crystal  method  remark  Δ<sub>r</sub>E for separately adsorbed species [eV]
the reaction Al(CH3)2(Cp)* → Al(CH3)2* + (Cp)* on Al/Ru-terminated RuAl(110)  rev-vdW-DF2  this method puts whole depositions too far uphill; an adsorbate's ring lies on the surface, and has nearly left its metal  -0.24